DFT results

| Compound | Space group | Functional | Formation energy per atom [eV/atom] | experiment |
|---|---|---|---|---|
| Hf6O9N2 | Cm | PBE | -3.0 | - |
| EuOF | P4/nmm | r²SCAN | -3.6 | - |
| LiBeNbO3 | P3m1, no. 156 | r²SCAN | -2.7 | - |
| NpRhGe | Pnma, no. 62 | PBE | -0.5 | - |
| ScReB4 | Cmmm, no. 65 | r²SCAN | -0.6 | - |
| LuPt3B | P4mm | r²SCAN | -1.0 | - |
| YMgNi | Cmcm, no. 63 | r²SCAN | -0.3 | - |
| SnS | Pm-3m, no. 221 | PBE | -0.1 | SnS (Pnma): formation enthalpy -100 kJ/mol, or -0.518 eV/atom (298 K) |
| Li2MoO4 | Fddd, no. 70 | PBE | -2.2 | Li2MoO4 (R-3): formation enthalpy -363.36 kcal/mol (298 K) |
| rock-salt MnO | Fm-3m | HSE06 | -1.9 | formation enthalpy -385 kJ/mol, or -2 eV/atom (cubic, 298 K) |
| Ti3SnV2S4 | P-6m2, no. 187 | PBE | -1.0 | - |
| SrYFe2O5 | P4/mmm, no. 123 | r²SCAN | -2.5 | - |